We ran r2SCAN+rVV10 on a free-standing (100) film of 6 cation layers cut from polar orthorhombic (Pca21) HfO2 (polar axis c, 1×2 cell, bare, doped with 2 Gd for Hf and 1 O vacancy per 51 Å² cell, dopants in the outermost cation layer) (remark: this method missed its lab check; the doped film is only metastable; the doped film is only metastable with the dopants in the middle) and found that its segregation energy (mid-film reference, negative values favorable) is -0.782 eV per Gd.
We ran r2SCAN on r2SCAN+rVV10 geometries on a vacuum-separated Hf0.5Zr0.5O2 (-111) slab containing 6 cation layers and constructed from the monoclinic structure (space group P21/c) (Hf and Zr in alternate planes, bare, doped with 2 Gd for Hf and 1 O vacancy per 44 Å² cell, dopants in the outermost cation layer) (remark: the same calculation in r2SCAN+rVV10 missed its lab check) and found that its segregation energy (mid-film reference, negative values favorable) is -1.136 eV per Gd.
When a substrate-free ZrO2 film 6 cation layers thick, cut parallel to the (101) plane of the tetragonal P42/nmc crystal (indexed with a = 3.6 Å, b = 3.6 Å, c = 5.2 Å, no adsorbates, Gd-doped in the first cation layer, 2 Gd on Zr sites and 1 O vacancy per 45 Å² cell) is calculated with PBEsol on r2SCAN+rVV10 geometries (remark: the same calculation in r2SCAN+rVV10 missed its lab check; the doped film is only metastable with the dopants in the middle), the segregation energy (mid-film reference, negative values favorable) is -0.494 eV per Gd.